When the neutral sulfur self-interstitial in TaHfSSe$_3$ (No. 156) (supercell size: 24 atoms, reference: pure elements) is calculated with DFT-LDA (remark: doubtful: it includes the strain energy of another functional's geometry), the formation energy is 0.03 eV.